Simulation summary

Nb [Im-3m], (001) surface, 11.6 Å film by revPBE → E_vac − E_F 3.36 eV; vs lab value: work function 4.02 eV (bcc, single crystal, (001) face)
WHfO5 [Pm] by r²SCAN+rVV10 (remark: doubtful: the average over energy may be far from the value at the Fermi level itself, and can even change the other way) → N(E) within ~0.4 eV of E_F 0.004 states/eV per atom
CdMgZn2O4 [Amm2] by RPBE+D3 → average electron effective mass 0.20 m0
Al2GaInSc2N6 [Amm2] by PET-MAD-S 1.6 (machine-learned potential) → formation energy per atom -1.13 eV atom⁻¹
CdPSe3 [R-3], sheet, 1 layer by DFT (LDA) → electron affinity χ 4.61 eV
AlMg(10-10) slab [R-3m], film thickness 6.2 Å by PBE+D3(BJ) (remark: doubtful) → N(E) within ~0.2 eV of E_F 0.456 states/eV per atom
ZrHfO4 [Pmmn], (010) surface, 3.5 Å film by DFT-r2SCAN → electron affinity χ 2.25 eV
WTi2Si6 [C222], Mg_Ti, 1 out of 8 by DFT-PBEsol → substitutional energy 3.14 eV
Ag3Cu5 [I4/mmm] by EAM (force field) → V/N 14.0 Å^3/atom
TiO2 [Pnma] by DFT-PBEsol → calculated band gap 3.11 eV; vs lab value: TiO2 (phase not stated): band gap 3.03 eV (0 K, direct)
ordered Sb2Se1.5Te1.5 [P-1], Se_Te× (6-fold site), 30-atom simulation cell by HSE06@PBE (remark: doubtful: the k-points may have missed a band edge, or a crossing of bands) → calculated occupied-unoccupied gap 0.079 eV
SnNbS4 [P-3m1], In_Sn, 1 out of 4 by DFT (LDA) (remark: doubtful: it includes the strain energy of another functional's geometry) → substitutional energy 0.27 eV
Si(001) slab [Ia-3], H-terminated 13.3 Å slab by DFT-r2SCAN → ionization potential 4.38 eV
rock-salt ScSb, Vac_Sb×, 32-atom simulation cell by DFT-PBE → N(E) within ~0.4 eV of E_F 0.328 states/eV per atom
Al2NP [R3m], O_N, 1 out of 7 by DFT-r2SCAN (remark: doubtful: the result may have an error that comes from the set-up or the analysis) → mean dopant-site bond length (CN = 4) 2.185 Å
ordered Al0.5In0.5N [P-4m2] by DFT-r2SCAN → maximum zone-centre phonon frequency ω_max of the modelled cell 663.2 cm⁻¹, excess enthalpy over a mechanical mixture of F-43m AlN and F-43m InN 64.17 meV atom⁻¹